Simulation summary

Crystal & Space group & System & Theory & Result \\
\hline
NiAs-type CrSb(11$\bar{2}$0) surface & P6$_3$/mmc, hexagonal & 3.9 Å film & PBEsol & surface energy 1.01 J/m² \\
CsPbCl$_2$F & Cmmm, orthorhombic & - & PBEsol+D3(BJ) & electron effective mass 0.31 m0 \\